Calculated properties

Formula	Space group	System	Functional	Remark	Result
short-circuited metal-insulator-metal stack (metal: Mo(110), insulator: wurtzite Al0.67Sc0.33N(0001))	-	8 cation planes thick, ordered alloy with zigzag chains of the rarer cation, bcc Mo strained to fit the film, abrupt single-domain model, polarized from bottom to top, with one N vacancy in the layer of cation plane 3 from the bottom, one per 83 Å², neutral cell	RPBE on r²SCAN+rVV10 geometries	not checked against measurements	vacancy creation energy referred to N2 at 0 K, with no correction 3.57 eV
diamond-cubic germanium	-	nearest-neighbor P_{Ge}–Sb_{Ge} pair, spin-polarized, total moment 0 μB at charge state +2 and 1 μB at charge state +1	HISS	one charge is never the lowest (negative U); the pair isn't bound at some charges; from an extrapolated curve; such barriers missed their lab check, and real ones can be far lower	classical activation energy for electron capture at charge +2, from the CC diagram 0.08 eV; Marcus-theory energy barrier to electron capture, initial charge +2 0.02 eV; Marcus barrier for hole capture in charge state +1 0.12 eV
amorphous SiO2 surface model (OH coverage = 4.1 nm⁻²)	-	band of the antisymmetric C-H stretch of CH2 bonded to C and N (2 modes per cell) at the reacting site after the step O-H* + SiMe3(NEt2) → O-SiMe2(NEt2)* + CH4, cell area 1.5 nm²	DFT (PBEsol)	one small patch, and a learned potential made the glass; the product may have lower forms	average interatomic distance in the bonds that stretch 1.106 Å
MoS2 (molybdenum disulfide)	-	recoiling S atom, 2H polytype (3 Mo neighbours), 150-atom box at 0 K on the r2SCAN+rVV10 lattice, knock-on aimed ~3° off one bond, into its partner, 3° from head-on at a bonded neighbour, 47° from the c axis, clearing the Mo atom 2.4 Å ahead by 0.1 Å	r²SCAN molecular dynamics	-	maximum displacement of the primary knock-on atom after a recoil of 6.91 eV 0.75 Å; maximum displacement of the primary knock-on atom after a recoil of 11.9 eV 1.42 Å; maximum displacement of the primary knock-on atom after a recoil of 17.2 eV 2.11 Å; maximum displacement of the primary knock-on atom after a recoil of 20.6 eV 2.56 Å; maximum displacement of the primary knock-on atom after a recoil of 22.6 eV 2.77 Å; maximum displacement of the primary knock-on atom after a recoil of 24.8 eV 6.13 Å
α-Al2O3	R-3c	Be on Al's site, charge +2, spin 3/2, about C3 symmetry	DD-PBE0 on HSE06 geometries	-	N↑ − N↓ summed over all Al atoms -0.06 electrons; N↑ − N↓ summed over all Be atoms -0.01 electrons; N↑ − N↓ summed over all O atoms 3.07 electrons
amorphous In-Zn mixed oxide with a molar In-to-Zn ratio of 1:2	-	H atom (of a hydroxyl; nearest O at 0.995 and 1.67 Å; its O has Zn at 2.09 Å (which has 5 O), In at 2.15 Å (5 O), In at 2.16 Å (5 O)) at interstitial H (charge -1; as a hydroxyl; nearest metals Zn at 2.2 Å, Zn at 2.5 Å, Zn at 2.6 Å, In at 2.8 Å and In at 2.9 Å)	HSE06 on r²SCAN geometries	such values missed their lab check, which had only other elements; a learned potential made the glass; it may ionize in a larger cell; metals trap two of the electrons, and in HSE06 such forms are almost never as stable as charge +1	²H quadrupole coupling constant C_Q 0.201 MHz; EFG asymmetry parameter η 0.07
O vacancy plus F close to the interface between SiO2 and a polar face of GaN	-	amorphous SiO2 on GaN(000-1) (N face), interface no. 2, 1.4 Å from the interface into the SiO2	HISS	one site in one model; its depth differs with its charge; the same calculation in HSE06 missed its lab check	E_t − E_v (+1/-1), GaN 3.81 eV
TiSi	Pnma	Ti-Si divacancy	RPBE	the same calculation in r2SCAN missed its lab check on diffusion in compounds; the path runs obliquely to this direction	migration energy along the c axis 1.92 eV; Q∥c (formation plus migration), stoichiometric crystal at 300 °C 5.32 eV
the first transition state in the aqueous cleavage of the Sc-O bond of Sc(OH)2(H2O)-OSi(OH)3 (a cluster model of a silicate of Sc) by H2O2 (keeping its O-O bond)	-	3 further explicit waters, etchant at 1 mol/L, a path on which the metal first binds the new group; at this point: Sc-O forms	B3LYP-D4/C-PCM	-	length of the Sc–O bond to the leaving group 1.995 Å; magnitude of the imaginary wavenumber 88 cm^-1; length of the forming Sc–O bond 3.128 Å; angle between the incoming and leaving groups at the reaction center 86 °
Si dangling bond plus Br, back-bonded to two Si and one O, near the interface of a HfO2/SiO2 stack on Si(001)	-	in the silicon layer, 0.5 Å away from interface 4 with SiO2, bottom (001) face	HISS	one site in one model; the site was built around H, so may be tight; a lower structure may be missing; its depth differs with its charge; not checked against measurements	E(products) − E(reactants) for passivation by atom exchange with molecular Br2, with ε_F at silicon midgap -2.67 eV; reaction energy ΔE of defect + HBr → passivated defect + 1/2 H2 (Fermi level at Si midgap, negative when exothermic) -2.10 eV
chlorinated rutile TiO2(110), with 2.6 terminal Cl and 2.6 bridging Cl per nm²	-	O atom (bonded to Ru, and to Ti of the surface; one of 2 alike) of intact adsorbed RuO4, surface coverage 0.87 nm⁻²	HSE06 ΔSCF on r²SCAN+rVV10 geometries	not checked against measurements; less sure, as electrons probably drifted into a level that the hole pulls down	ΔBE(O 1s) vs. O bonded to Ru in RuO4(g) -1.01 eV
reaction Ru(acac)3* → Ru(acac)2* + acac* on Al-terminated RuAl(100) precovered with 2.5 CH3 per nm²	-	1.61 nm² cell, acac: acetylacetonate	r²SCAN+rVV10//rev-vdW-DF2	the same calculation in rev-vdW-DF2 missed its lab check on clean surfaces' barriers; the clean surface's value is doubtful; DFT didn't follow the whole path	change in transition-state energy from the clean surface, with both energies relative to the gas -0.50 eV
cubic Ni3Si (trinickel silicide)	Pm-3m, no. 221	vacancy-mediated migration of Au, substitutional on the Ni site, paired with a Ni vacancy, chemical potentials limited by the elemental phases or spontaneous vacancy formation, competing compounds neglected	RPBE on r²SCAN geometries	the same calculation in r2SCAN missed its lab check; an upper bound; diffusion in real samples may be far faster	activation energy of diffusion with equilibrium vacancies, Ni-rich 2.20 eV; activation energy of diffusion with equilibrium vacancies, Si-rich 1.63 eV
tetragonal Ta (tantalum)	P42/mnm, no. 136	C_{i} center, C at its preferred site, with 7 Ta in its coordination shell	r2SCAN meta-GGA	-	minimum C-Ta distance 2.03 Å; d(C–nearest ideal Ta site) 1.66 Å
cubic Au (gold)	Fm-3m, no. 225	free-standing 0.71 nm thick (111) film, 3 atomic layers thick, top surface covered by an ordered nitrogen overlayer at 6.8 atoms nm⁻², T = 300 K, current ∥ [10-1]	RPBE on rescaled r²SCAN geometries	not checked against measurements	width-normalized ballistic conductance at ΔE_F = -0.2 eV 3.96 G₀/nm; width-normalized ballistic conductance at ΔE_F = -0.1 eV 4.43 G₀/nm; width-normalized ballistic conductance at ΔE_F = +0.1 eV 4.01 G₀/nm; width-normalized ballistic conductance at ΔE_F = +0.2 eV 3.37 G₀/nm
amorphous In-Ga mixed oxide with a molar In-to-Ga ratio of 1:1	-	In atom (bonded to 5 O; 3.86 Å from the defect) at interstitial H (charge -1; as a hydroxyl; nearest metals In at 2.4 Å, Ga at 2.6 Å, In at 2.8 Å, Ga at 3.1 Å and Ga at 3.3 Å)	r2SCAN meta-GGA	not checked against measurements; a learned potential made the glass; metals trap two of the electrons, and in HSE06 such forms are almost never as stable as charge +1; without the cell's charged background, about 0.2 eV higher per unit of positive charge; with the core hole its sign may differ	ΔE_B(In 1s, initial state) with respect to the pristine-film In average 0.23 eV; initial-state In 1s core-level shift (CLS) from the same atom's binding energy in the pristine structure 0.03 eV
HCOOH(ads) → COOH(ads) + H(ads) on the Ir(100) surface	-	-	r²SCAN+rVV10//rev-vdW-DF2	not checked against measurements	ΔE_rxn (species adsorbed separately) -1.14 eV
one F atom on a free-standing trigonal prismatic (1H) MoS2 monolayer with one top-plane S atom removed	-	TS geometry for crossing the membrane	r²SCAN+rVV10	bonds of the sheet break open	guest height above the sheet's central plane -0.74 Å; partial charge on F (Bader) -0.74 e; magnetic moment in the PAW sphere of F 0.04 Bohr magnetons; nearest-neighbour F(guest)–Mo(sheet) separation 1.96 Å; max. atomic displacement (sheet) 1.27 Å; sheet deformation energy 5.06 eV
HfO2	Pca21	Ta on Hf's site next to interstitial H, in its lowest form at each charge	DD-r²SCAN	not checked against measurements	E(0/−) - E_VBM 5.22 eV; linear pressure coefficient of ε(0/-1) − E_VBM 21 meV/GPa; pressure coefficient of the (0/-1) transition level relative to the conduction band, as depth below the CBM -10 meV/GPa
hydrogenated amorphous silicon carbide (SiC:H) with 42% H (modelled as Si40C44H60)	-	reaction Si-H + H2S → Si-SH + H2 of one molecule with one Si-H bond, at one 1.5 Å bond picked for a low transition state, with the attacked Si bonded to 1 H and 3 C, and the leaving H to 1 Si, at the transition state	r²SCAN+rVV10	the glass is a bond-switching model	q_Bader(attacked Si) 2.64 e; QTAIM charge of the leaving H atom -0.23 e; partial charge (Bader) on the molecule's S -0.50 e; net atomic charge of the transferred H from Bader analysis 0.09 e
SiO2 on the polar faces of 4H-SiC	-	Si dangling bond (backed by three O) with Sb in place of the Si (charge 0; 4.8 Å into the amorphous SiO2 from the interface at the Si face (0001) of 4H-SiC; nearest its centre are Sb at 0.0 Å, O at 1.9 Å and O at 1.9 Å) in a stack	PBEsol on HSE06 geometries	atoms' shifts narrowly missed their lab check; one small model of the interface	defect-induced ΔE_B(Si 2p) (initial state, one atom 3.8 Å from the defect center, lower of 2 distinct values there) 0.04 eV; defect-induced initial-state Si 2p binding-energy shift for one atom 3.8 Å from the defect center (higher-valued of 2 site types at that distance) 0.12 eV; defect-induced initial-state O 1s core-level shift for one atom 3.8 Å from the defect center -0.06 eV; defect-induced initial-state Si 2p core-level shift for one atom 4.0 Å from the defect center 0.07 eV
reaction MoO2Br2(g) + 3 SiCl4(g) + 8 H2(g) → MoSi2(s) + SiBr2(g) + 12 HCl(g) + 2 H2O(g)	-	-	ωB97M-V with measured sublimation enthalpies and rev-vdW-DF2's formation energy of the solid	this method missed its lab check	reaction enthalpy at 298 K 6.69 eV
gas-phase protolysis TaH2Cp2I + HI → TaHCp2I2 + H2	-	-	r²SCAN-D4//ωB97X-D3(BJ)	the same calculation in ωB97M-V missed its lab check on activation energies	activation enthalpy at 298 K relative to the separated reactants on the singlet surface 22.9 kJ mol⁻¹
porous OSG (SiCOH) network of composition Si27C18O45H54 with three Si atoms for every two methyl groups	-	reaction Si-CH3 + H2S → Si-SH + CH4 of one molecule with one Si-CH3 bond, at one 1.84 Å bond picked as typical, with the attacked Si bonded to O at 1.62, O at 1.62, O at 1.64 and C at 1.84 Å, and the leaving C to H at 1.09, H at 1.09, H at 1.09 and Si at 1.84 Å at angles of 111°, 111° and 111° to the bond	r²SCAN+rVV10	the glass is a bond-switching model	zero-point correction ΔE_ZPE for the intact molecule adjacent to the bond before reaction (vs. isolated molecule and pristine glass) 0.05 eV; zero-point energy (ZPE) contribution to the transition state energy, referenced to the isolated molecule and the empty glass 0.00 eV; ΔE_ZPE for the reaction of the free gas with the empty glass, with the by-product removed to the gas phase 0.07 eV
V_O–H complex near the a-La2O3/a-SiO2 interface	-	2.4 Å into the a-La2O3 from interface 1	TASK	one site in one model; the glass itself may hold the carrier; includes a wider rearrangement of the stack; the same calculation in HSE06 missed its lab check	E_t − E_v (0/-1), a-La2O3 4.17 eV
RhCl(CO)2* → RhCl(CO)* + CO* on NH-precovered Rh(211) (7.5 NH/nm²)	-	surface cell area 1.07 nm²	harmonic transition-state theory on optB88-vdW//rev-vdW-DF2	the same calculation in rev-vdW-DF2 missed its lab check on clean surfaces' barriers; the layer rearranges into a higher form than its reference, and a lower one may exist; an adsorbed state may be short-lived; may be too fast, as any rise to the separated fragments isn't counted	log10 k_fwd (s⁻¹) at 200 °C 10.8; log10 k_fwd (s⁻¹) at 300 °C 11.2; log10 k_fwd (s⁻¹) at 400 °C 11.5
SiH3Cl on Me-amd-precovered Ni/Si-terminated NiSi(111) (1.9 Me-amd/nm²)	-	1.54 nm² cell, Me-amd: N,N'-dimethylacetamidinate	rev-vdW-DF2	this method missed its lab check on clean surfaces; an adsorbed state may be short-lived; the search may have missed a lower arrangement of the layer	surface binding energy of the adsorbate, E_b (negative if bound) -0.49 eV
InGaZnO4 (space group R3m) with 6.25% B substitution on the Ga sublattice (7.7×10²⁰ cm⁻³)	-	crystalline, separate Ga and Zn layers, periodic dopants (q = 0, site sym. m), undoped r2SCAN cell, w/o SOC	LAK on r²SCAN geometries	not checked against measurements; the valence band edge is ill-defined	calculated in-gap impurity band centroid above the valence band edge 0.24 eV; calculated minimum energy E_min of the impurity-derived gap states (vs. VBM) 0.22 eV; calculated in-gap impurity band maximum above the valence band edge 0.27 eV; occupied fraction of the impurity-derived gap states 100 %; dopant (B) contribution to the in-gap defect band 0.0 %; percentage of the dopant-induced band in the gap residing on the atoms next to boron 28 %
a single P adatom on bare GaN(10-10)	-	-	transition-state theory on HSE06//r²SCAN+rVV10 with r²SCAN+rVV10's prefactor	the same calculation in r2SCAN+rVV10 missed its lab check on barriers; the program warned about an electronic state; may depend on the cell and k-mesh	single-path hopping rate in the most favorable direction at 25 °C 4.5e-18 s⁻¹; single-path hopping rate in the most favorable direction at 100 °C 5e-12 s⁻¹; single-path hopping rate in the most favorable direction at 250 °C 3.9e-05 s⁻¹; single-path hopping rate in the most favorable direction at 400 °C 0.26 s⁻¹
hexagonal boron nitride	-	nearest-neighbor Al_{B}–V_{N} pair, at the measured lattice, charge 0, spin 1/2, about C2 symmetry, nucleus: N with 3 B at 1.45 Å, 3.13 Å from the atom with the most spin, mean of 2 alike	HSE06 hybrid DFT	-	¹⁴N isotropic hyperfine coupling constant 1.79 MHz; dipolar hyperfine coupling T of ¹⁴N (A∥ = A_iso + 2T) 0.52 MHz; C_Q(¹⁴N) -0.07 MHz; atomic spin population (Voronoi partitioning) 0.010 electrons; l = 0 projected spin population in the atom's PAW sphere 0.001 electrons; l = 1 component of the spin population in the atom's PAW sphere 0.005 electrons
amorphous Ga2O3	-	O atom (bonded to 3 Ga; 2.99 Å from the defect) at interstitial H (charge -1; as a hydroxyl; nearest metals Ga at 2.5 Å, Ga at 2.6 Å, Ga at 3.1 Å, Ga at 3.1 Å and Ga at 3.2 Å)	LAK on r²SCAN geometries	such values missed their lab check; a learned potential made the glass; metals trap two of the electrons; includes a lasting rearrangement of the glass	¹⁷O NMR quadrupolar coupling parameter C_Q 4.41 MHz
a-InGaZnO (In:Ga:Zn = 3:2:1)	-	O atom (bonded to 1 In and 2 Ga at 1.90 to 2.07 Å), quenched, defect-free, sample ID 3	r2SCAN meta-GGA	such values missed their lab check; a learned potential made the glass	¹⁷O NMR quadrupolar coupling parameter C_Q 4.15 MHz; EFG asymmetry parameter η 0.44